First-principles data

compound	method	remark	result
P4/mmm TiAl(101) on Fddd RuGa2(010)	r²SCAN+rVV10 with HSE06 band edges	this method failed a lab check: a barrier's change between two metals on one substrate	electron barrier 0.629 eV; hole barrier -0.0396 eV
Ce(001) on LiYF4(101)	r²SCAN+rVV10 with HSE06 band edges	-	electron barrier 2.62 eV
As2Te3(100) with a tetragonal MoO2(100) overlayer	r²SCAN+rVV10 with HSE06 band edges	this method failed a lab check: a barrier's change between two metals on one substrate	electron barrier 0.626 eV; hole barrier 0.0395 eV
TiN(001) on LaAlO3(10−10) (rhombohedral perovskite structure)	r²SCAN+rVV10 with HSE06 band edges	-	electron barrier 0.959 eV
HfSi on Ga2AsSb(001)	r²SCAN with HSE06 band edges	this method failed a lab check: a barrier's change between two contacts on one III–V crystal; this method failed a lab check: a barrier's change between two nitrides or other such compounds on Si or Ge	electron barrier 0.0974 eV; hole barrier 0.314 eV
monolayer ZrSe3 on Ti3C2Cl2	r²SCAN+rVV10 with HSE06 band edges	this method failed a lab check: a barrier's change between two contacts, against spectra	electron barrier 0.358 eV; hole barrier 0.866 eV
Pt(111) on TiO2-ended SrTiO3(001) (cubic perovskite structure)	r²SCAN+rVV10 with HSE06 band edges	-	electron barrier 0.884 eV
CaMg2As2(10-11) with an Au(111) overlayer, coincidence cell 3	r²SCAN+rVV10 with HSE06 band edges	this method failed a lab check: a barrier's change between two metals on one substrate	electron barrier 1.12 eV; hole barrier 0.722 eV